First-principles data

Crystal, Functional, Remark, Result
LaAl0.75Lu0.25O3/KTaO3 heterojunction on LaAl0.75Lu0.25O3(001), a dielectric-dependent hybrid with spin–orbit coupling, this method failed a lab check: barrier for electrons, electron barrier from the first layer into the second -2.589 eV
In0.1875Al0.0625Ga0.75As/AlAs heterojunction on GaAs(001), HSE06 with spin–orbit coupling, -, electron barrier from the first layer into the second 0.231 eV; hole barrier from the first layer into the second 0.619 eV; calculated first layer's gap 1.122 eV; calculated second layer's gap 1.971 eV
InAlSb (In content 50%)/InGaSb (In content 50%) heterojunction on In0.5Ga0.5Sb(001), HSE06 with spin–orbit coupling, -, electron barrier from the first layer into the second -0.568 eV; hole barrier from the first layer into the second -0.212 eV; calculated first layer's gap 1.021 eV; calculated second layer's gap 0.241 eV
AlN/AlGaN (Al content 75%) heterojunction on GaN(0001), HSE06 with spin–orbit coupling, -, electron barrier from the first layer into the second -0.446 eV; calculated first layer's gap 5.080 eV; calculated second layer's gap 4.544 eV